- NbAs (niobium arsenide) (I41md, tetragonal), (110) slab, thickness t = 8.5 Å: DFT-PBE (remark: doubtful: it includes the strain energy of another functional's geometry) E_surf 1.79 J m-2
- Ge3N4 (germanium(IV) nitride) (I-43d, cubic): PBE0 calculated largest spacing between adjacent energy levels near the Fermi level 4.188 eV, calculated ε(lowest unoccupied) − ε(highest occupied) 4.188 eV